First-principles data

Compound, System, Functional, Electron affinity χ [eV]
STeW, "neutral W vacancy (V_W) (12-fold site) in a sheet, periodic cell with 36 atoms", HISS, 4.7